Calculated properties

r2SCAN+rVV10 with HSE06 band edges gives a Fd-3m La2Hf2O7(110)/Fm-3m PbSe(110) stack (remark: this method missed its lab check) a conduction band offset (La2Hf2O7 relative to PbSe) of 3.26 eV.

r2SCAN with HSE06 band edges predicts that the Gd_In defect in ZnInGaO4 (indium gallium zinc oxide) (R3m) (growth conditions most conducive to defect formation) (remark: further charges may be stable) has a defect formation energy ΔHD,q (q = 0, EF = EV) of 0.69 eV.

r²SCAN predicts that the 193Ir Mössbauer spectrum of Mg3Rh2IrSn3 (P-62m) has an electric quadrupole splitting at the iridium nucleus of 3.82 mm/s, an EFG tensor eigenvalue Vzz for Ir of 24.8 ×10²¹ V/m² and a η of the EFG at Ir of 0.00.

r²SCAN predicts that iridium-193 Mössbauer spectra of Tb4IrIn (F-43m) has an electric quadrupole splitting at the iridium nucleus of 4.39 mm/s, an EFG tensor eigenvalue Vzz for Ir of 28.5 ×10²¹ V/m² and a η of the EFG at Ir of 0.00.